First-principles data

| crystal | space group | case | theory | result |
|---|---|---|---|---|
| BeMgNaF₅ | C2/c, No. 15 | - | a learned potential, harmonic, on a structure that the potential relaxed and DFT didn't | frequency of the softest zone-centre optic mode with a machine-learning interatomic potential (negative when imaginary) -15 cm^-1; maximum phonon frequency at Γ from a machine-learned interatomic potential (no NAC) 861 cm^-1; lowest phonon frequency at cell-doubling wavevectors from a machine-learning potential (negative if imaginary) -34 cm^-1; most negative phonon frequency (MLIP, 0 if no imaginary modes) -34 cm^-1; phonon ω_max (MLIP) 928 cm^-1 |
| La3Ag | R-3c | - | a learned potential, harmonic, on a structure that the potential relaxed and DFT didn't | frequency of the softest zone-centre optic mode with a machine-learning interatomic potential (negative when imaginary) 26 cm^-1; maximum phonon frequency at Γ from a machine-learned interatomic potential (no NAC) 126 cm^-1; lowest phonon frequency at cell-doubling wavevectors from a machine-learning potential (negative if imaginary) -11 cm^-1; most negative phonon frequency (MLIP, 0 if no imaginary modes) -11 cm^-1; phonon ω_max (MLIP) 126 cm^-1 |
| NF₃ | P6₃mc, No. 186 | - | a learned potential, harmonic, on a structure that the potential relaxed and DFT didn't | frequency of the softest zone-centre optic mode with a machine-learning interatomic potential (negative when imaginary) 7 cm^-1; maximum phonon frequency at Γ from a machine-learned interatomic potential (no NAC) 1053 cm^-1; lowest phonon frequency at cell-doubling wavevectors from a machine-learning potential (negative if imaginary) 20 cm^-1; most negative phonon frequency (MLIP, 0 if no imaginary modes) 0 cm^-1; phonon ω_max (MLIP) 1054 cm^-1; ⟨ωph⟩ (ML potential) 405 cm^-1 |
| HfTaW2B6 | Amm2 | - | a learned potential, harmonic, on a structure that the potential relaxed and DFT didn't | frequency of the softest zone-centre optic mode with a machine-learning interatomic potential (negative when imaginary) 123 cm^-1; maximum phonon frequency at Γ from a machine-learned interatomic potential (no NAC) 807 cm^-1; lowest phonon frequency at cell-doubling wavevectors from a machine-learning potential (negative if imaginary) -23 cm^-1; most negative phonon frequency (MLIP, 0 if no imaginary modes) -23 cm^-1; phonon ω_max (MLIP) 813 cm^-1 |
| Co5Ge2B | I4/mcm | - | a learned potential, harmonic, on a structure that the potential relaxed and DFT didn't | frequency of the softest zone-centre optic mode with a machine-learning interatomic potential (negative when imaginary) 74 cm^-1; maximum phonon frequency at Γ from a machine-learned interatomic potential (no NAC) 487 cm^-1; lowest phonon frequency at cell-doubling wavevectors from a machine-learning potential (negative if imaginary) 21 cm^-1; most negative phonon frequency (MLIP, 0 if no imaginary modes) 0 cm^-1; phonon ω_max (MLIP) 487 cm^-1; ⟨ωph⟩ (ML potential) 225 cm^-1 |
| In₃BeCdAg₃Te₈ | P4̄, No. 81 | - | a learned potential, harmonic, on a structure that the potential relaxed and DFT didn't | frequency of the softest zone-centre optic mode with a machine-learning interatomic potential (negative when imaginary) 26 cm^-1; maximum phonon frequency at Γ from a machine-learned interatomic potential (no NAC) 436 cm^-1; lowest phonon frequency at cell-doubling wavevectors from a machine-learning potential (negative if imaginary) 22 cm^-1; most negative phonon frequency (MLIP, 0 if no imaginary modes) 0 cm^-1; phonon ω_max (MLIP) 442 cm^-1; ⟨ωph⟩ (ML potential) 125 cm^-1 |
| Sn₃Ag | Pmm2, No. 25 | - | a learned potential, harmonic, on a structure that the potential relaxed and DFT didn't | frequency of the softest zone-centre optic mode with a machine-learning interatomic potential (negative when imaginary) -28 cm^-1; maximum phonon frequency at Γ from a machine-learned interatomic potential (no NAC) 129 cm^-1; lowest phonon frequency at cell-doubling wavevectors from a machine-learning potential (negative if imaginary) -30 cm^-1; most negative phonon frequency (MLIP, 0 if no imaginary modes) -30 cm^-1; phonon ω_max (MLIP) 145 cm^-1 |
| ZnMg₁₁La | C2/m, No. 12 | element: La | a learned potential, harmonic, on a structure that the potential relaxed and DFT didn't | frequency of the softest zone-centre optic mode with a machine-learning interatomic potential (negative when imaginary) 50 cm^-1; maximum phonon frequency at Γ from a machine-learned interatomic potential (no NAC) 336 cm^-1; lowest phonon frequency at cell-doubling wavevectors from a machine-learning potential (negative if imaginary) 47 cm^-1; most negative phonon frequency (MLIP, 0 if no imaginary modes) 0 cm^-1; phonon ω_max (MLIP) 344 cm^-1; ⟨ωph⟩ (ML potential) 167 cm^-1 |